Computed values

Cu3Ni4(100) in I4/mmm, film 4.9 angstroms in thickness by DFT (PBEsol) → work function 4.52 eV
BiIn4Sb3S8 in R-3m by MACE-MPA-0 (machine-learned potential) → stiffness matrix element C44 4.38 GPa, maximum phonon frequency at Γ (simulation cell) 301.8 cm⁻¹, Poisson's ratio (Hill) 0.386
Ga4La9(110) in I4/m, film 8.6 angstroms in thickness by optB88-vdW (remark: doubtful: it includes the strain energy of another functional's geometry) → E_surf 1.07 J/m2
CoGaGe in P4/nmm, Au substituting for Co, 1 in 8 by DFT (PBEsol) → length of lattice vector a 3.981 Å, c-axis lattice parameter 5.491 Å, average distance from the dopant site to its 12 nearest neighbors 2.692 Å, change in average atomic volume 3.865 %
Ni2Co7(0001) in P-31m, film 12.0 angstroms in thickness by r2SCAN meta-GGA → work function 5.09 eV
Fe2ZnAl in I-4m2, (100) surface, 3.6 Å film by vdW-DF2 → work function 3.60 eV
AlIr4(001) in I4/m, film 9.6 angstroms in thickness by DFT-LDA → average DOS within approximately ±0.2 eV of the Fermi level 0.938 states/eV per atom
RhHfSi, (100) thin film, roughly 13 Å in thickness, outermost Hf sites occupied by Ti by HISS → theoretical band-gap energy 0.00 eV
Ga2Si2O7(110) in C2/m, film 4.8 angstroms in thickness by MACE-MPA-0 (machine-learned potential) → E_surf 0.45 J/m2
CaZn2Al2 in I4/mmm, (100) surface, 6.1 Å film by r2SCAN meta-GGA → average DOS within approximately ±0.2 eV of the Fermi level 0.558 states/eV per atom
cadmium dibromide (CdBr2) in R-3m, 2D form, layer count 1 by HSE12s → theoretical band-gap energy 4.67 eV
Mo2WTa in P4/mmm by HSE06 hybrid DFT → average DOS within approximately ±0.2 eV of the Fermi level 0.377 states/eV per atom, mean carrier speed at the Fermi energy 8.023 10⁵ m/s